Crystal  Symmetry  Case  Method  Remark  Result
Sr-Ag-In-Ga compound Sr$_{2}$Ag$_{3}$InGa$_{4}$  P$\bar{4}$m2  -  rev-vdW-DF2  -  near-Fermi-level density of states (DOS, window half-width ≈ 0.4 eV) 0.464 states/eV per atom
Pd-Ni compound PdNi$_{4}$  I4/m  (110) face, slab thickness = 12.0 Å  HSE03  doubtful: it includes the strain energy of another functional's geometry  γ$_{surf}$ 1.5 J/m2